r2SCAN meta-GGA predicts that β-Be3N2 has a formation energy from the elements of -1.19 eV per atom. Experiment gives it a formation enthalpy of -571.1 kJ/mol (hexagonal, 298.15 K).
DFT (PBEsol) predicts that a (110) film of Co2PtNi2 (about 7 Å thick (on the ordered crystal's own axes), with Mn for the outermost Pt) has a D(E) averaged from about 0.2 eV below to about 0.2 eV above EF of 1.031 states/eV per atom, a degree of spin polarisation around EF of -58.68 % and a largest atomic spin magnetic moment of 3.902 μ_B.
DFT (PBEsol) predicts that tetragonal Mg4ZnSe5 (No. 119) has a bulk modulus K of 51 GPa.
DFT (PBEsol) predicts that tin incorporated on the magnesium sublattice in post-perovskite MgGeO3 (sublattice concentration 1/6) has a ΔE_sub of 4.93 eV.
r2SCAN meta-GGA gives the tetragonal TiNbPdZn (110) surface (No. 99) (slab thickness = 5.9 Å) a WF of 4.03 eV.
TM gives a neutral titanium vacancy defect (site 4 of 4) in rhombohedral Ti4WAl2C3 (No. 160) (40-site supercell, all Δμ = 0 relative to the elemental phases) (remark: doubtful: it includes the strain energy of another functional's geometry) a ΔEf of 5.60 eV.
r2SCAN meta-GGA predicts that lithium incorporated on the gallium sublattice in tetragonal LaRu2Ga2B (No. 123) (sublattice concentration 1/8) has a D(E) averaged from about 0.4 eV below to about 0.4 eV above EF of 0.381 states/eV per atom.
r2SCAN meta-GGA gives gamma′-Ni3Al (No. 221) a unit-cell parameter a of 3.526 Å. As measured, it has a = 3.589 Å (L1_2, 298 K).
PBEsol+D3(BJ) gives the monoclinic Hg3Zn2Se2Te3 (010) surface (No. 8) (slab thickness = 4.3 Å) a calculated lowest direct bandgap of 1.973 eV.
N12-SX predicts that the orthorhombic In3Al2PAs4 (100) surface (No. 44) (slab thickness = 4.1 Å) has a calculated band gap of 2.37 eV.
v2-sregTM predicts that neutral carbon in an interstitial position in monoclinic BaZnBiSb (No. 12) (32-atom simulation cell) has a D(E) averaged from about 0.4 eV below to about 0.4 eV above EF of 0.233 states/eV per atom.
DFT (PBEsol) gives the orthorhombic ScNbB3 (001) surface (No. 63) (slab thickness = 10.9 Å) a surface energy σ of 3.52 J m⁻².
N12 gives the hexagonal MoPd5 (10-10) surface (No. 189) (slab thickness = 8.3 Å) a WF of 4.47 eV.
WC predicts that the (010) surface of MgPt2Si2 (C2/m) (10.3 Å film) has a D(E) averaged from about 0.2 eV below to about 0.2 eV above EF of 0.377 states/eV per atom.
HSE06 hybrid DFT predicts that the trigonal TiNb3C2P2 (11-20) surface (No. 156) (slab thickness = 6.5 Å) has a D(E) averaged from about 0.2 eV below to about 0.2 eV above EF of 0.411 states/eV per atom.
DFT (PBEsol) gives Ag5ZnAs (P4/mmm) (remark: doubtful: it relaxed to a cell whose proportions differ from the given one's by over 8%) a D(E) averaged from about 0.4 eV below to about 0.4 eV above EF of 0.340 states/eV per atom.